Simulation summary

1. first intermediate in the aqueous cleavage of the Ge-Ge bond of GeH2(OH)-GeH3 (a cluster model of germanium) by water (helped by NH3), 3 further explicit waters, etchant at 1 mol/L, associative path; at this point: adduct: B3LYP-D4/C-PCM Ge–Ge(leaving group) distance 2.438 Å
2. first intermediate in the aqueous cleavage of the Ge-Ge bond of GeH3-GeH3 (a cluster model of germanium) by F⁻ with NH4⁺, 3 further explicit waters, etchant at 1 mol/L, its parts already together, direct path with no adduct; at this point: with the bond broken and a new group on the center: B3LYP-D4/C-PCM Ge–Ge(leaving group) distance 3.556 Å, length of the new Ge-F bond 1.868 Å, entering group–reaction centre–leaving group bond angle 161 degrees
3. intermediate in the aqueous cleavage of the Ge-Ge bond of GeH-Ge at a corner of a ten-atom cage cut from germanium and capped with H, as on a (111) face (a cluster model of germanium) by HF2⁻, 3 further explicit waters, etchant at 1 mol/L, direct path with no adduct; at this point: with the bond broken and a new group on the center: B3LYP-D4/C-PCM Ge–Ge(leaving group) distance 3.781 Å, length of the new Ge-F bond 1.873 Å, entering group–reaction centre–leaving group bond angle 171 degrees
4. transition state in the aqueous oxidation of the Ge-Ge bond of GeH3-GeH3 (a cluster model of germanium) by H2O2 with F⁻, 3 further explicit waters, etchant at 1 mol/L, its parts already together, one-step oxidation; at this point: 2 Ge-O bonds form, Ge-Ge breaks, O-O breaks and H transfer: B3LYP-D4/C-PCM Ge–Ge(leaving group) distance 2.547 Å, imaginary-mode frequency νi (magnitude) 533 1/cm, forming Ge–O bond distance 2.306 Å, ∠(forming bond, bond to LG) 56 degrees